r²SCAN predicts that monoclinic Sr2S2O7 (#8) has an electron density-of-states effective mass of 3.9 mₑ, an electron effective density of states (Nc) at 300 K of 2e+20 per cm³, an energy separation to the next conduction band of 0.38 eV, a hole mass of 15 mₑ, a m*_DOS,h of 16 mₑ and an effective density of states for holes at T = 300 K of 1.6e+21 per cm³.
r2SCAN+rVV10 predicts that cubic Th6CoCl15 (#229) has an electron density-of-states effective mass of 4.7 mₑ, an electron effective density of states (Nc) at 300 K of 2.6e+20 per cm³, an energy separation to the next conduction band of 0.00 eV, a hole mass of 1.1 mₑ, a m*_DOS,h of 4.9 mₑ and an effective density of states for holes at T = 300 K of 2.7e+20 per cm³.